Simulation summary

compound, case, theory, shift of the vacuum level by the adsorbate (relative to the adsorbate-free surface) [eV]
"hydroxylated α-Al2O3(0001), with 15.3 bridging OH per nm²", "intact adsorbed 1,3-dimethylimidazol-2-ylidene, coverage 0.73 per nm²", r2SCAN on r2SCAN+rVV10 geometries, -0.56
"fluorinated anatase TiO2(101), with 5.2 terminal F and 5.2 bridging F per nm²", "intact adsorbed MeOH, coverage 0.86 per nm²", r2SCAN on r2SCAN+rVV10 geometries, -0.88